Calculated properties

formula  system  theory  remark  adsorption energy before reaction (negative if bound) [eV]  reaction energy (from the separated reactants to the separated products) [eV]  reaction energy (from the separated reactants to the separated products, at the best site found) [eV]  reaction energy (from the separated reactants to the adsorbed products, before desorption) [eV]  desorption energy of the gaseous product [eV]
α-cristobalite SiO2(101) with 4.9 single silanols per nm²  reaction Zr-O-H* + LaCp3 → Zr-O-La(C5H5)2* + CpH (next cycle's ligand exchange; following O-H* + ZrCl4 → O-ZrCl3* + HCl and then O-ZrCl3* + H2O → O-ZrCl2(OH)* + HCl and then O-ZrCl2(OH)* + H2O → O-ZrCl(OH)2* + HCl and then O-ZrCl(OH)2* + H2O → O-Zr(OH)3* + HCl; the grafted Zr is bonded to one O and one OH of the surface), 1.63 nm² cell  r2SCAN+rVV10  not checked against measurements  -1.53  -0.55  -0.80  -1.43  0.88